First-principles data

Ge$_{2}$PbS$_{2}$Se$_{2}$Sn (space group P1, #1) / r2SCAN (remark: doubtful: it includes the strain energy of another functional's geometry) / energy of mixing from SnGe3Se2S2 and SnPb3Se2S2 in the Pm structure 4.432 meV/atom